Calculated properties

mBEEF run on Hf2 Se2 Te4 Zr1 (P3m1), uniaxially strained by -1.6% along [11-20] finished: computed band gap = 0.0 eV
DFT-HSE06 run on Au1 Ga1 S2 (I-42d) finished: computed band gap = 1.0 eV
DD-r2SCANH run on ordered LiCl0.5Br0.5 (P-4m2), pressure: 2 GPa finished: computed band gap = 8.6 eV
M06-SX run on Na2 S4 Sn1 Zr1 (P2/m) finished: computed band gap = 0.4 eV
DFT-r2SCAN run on wurtzite beryllium sulfide (P63mc) finished: computed band gap = 4.1 eV; vs lab value: BeS (F-43m): band gap = 5.5 eV
DFT-PBEsol run on ordered In0.25Ga0.75P (Pm), pressure: 6 GPa finished: computed band gap = 1.1 eV
DFT-HSE06 run on Ca1 Ge2 Ir1 (R-3m), in the SrIrGe2 lattice finished: computed band gap = 0.0 eV
DFT (LDA) run on ordered Ba0.5Ca0.5 (R-3m) finished: computed band gap = 0.0 eV